First-principles data

Formula; Space group; System; Theory; Remark; Result
Mg5Y6Bi; Immm; -; MS-B86bl; -; average DOS within approximately ±0.4 eV of the Fermi level 0.770 states/eV per atom
PtTaNbTe6; Cm; -; rVV10; -; B_0 34 GPa
tetragonal Hf2CrSi2; P4/mbm; -; SevenNet-0 (machine-learned potential); -; V/N 16.1 Å^3/atom
monoclinic Mg3Hf2TaN6; C2/m; -; r2SCAN; -; "a 13.66 Å; cell parameter along the b axis 3.133 Å; cell length c 6.280 Å; crystal density 8.822 g cm⁻³; mean nearest-neighbor separation 2.182 Å; β angle of the conventional unit cell 103.2 °"
chalcostibite CuSbS2; Pnma; I substituting for S (4-fold site), 6.25% I; r2SCAN; -; "a 6.132 Å; cell parameter along the b axis 3.826 Å; cell length c 14.90 Å; average distance from the impurity site to the 2 nearest atoms 2.619 Å; atomic volume change ΔΩ/Ω_0 4.040 %"
orthorhombic SnTeS4; Pmn21; freestanding sheet, 2 layers thick; PBEsol+D3(BJ); -; E_vac − E_VBM 5.94 eV
triclinic TiAgF6; P-1; neutral interstitial Ag (Ag_i), 32-atom host supercell; r2SCAN+D3(BJ)-ATM; -; "net spin magnetization integrated over the cell 3 μB; largest local magnetic moment (spin contribution) 0.584 μB"
triclinic Mn2Fe5; P-1; -; PET-OMat-S (machine-learned potential); without LO-TO splitting; maximum zone-center phonon frequency (no LO-TO splitting) 314 1/cm